- cubic diamond (carbon), complex formed by a substitutional magnesium dopant and a substitutional tin dopant: HSE pairing energy ((Mg_C–Sn_C)⁺² from Mg_C⁺¹ + Sn_C⁰ + h⁺, positive if bound) 4.88 eV, pairing energy ((Mg_C–Sn_C)⁺¹ from Mg_C⁺¹ + Sn_C⁰, positive if bound) 4.82 eV, pairing energy ((Mg_C–Sn_C)⁰ from Mg_C⁰ + Sn_C⁰, positive if bound) 5.36 eV, pairing energy ((Mg_C–Sn_C)⁻¹ from Mg_C⁻¹ + Sn_C⁰, positive if bound) 2.69 eV, pairing energy ((Mg_C–Sn_C)⁻² from Mg_C⁻² + Sn_C⁰, positive if bound) 0.43 eV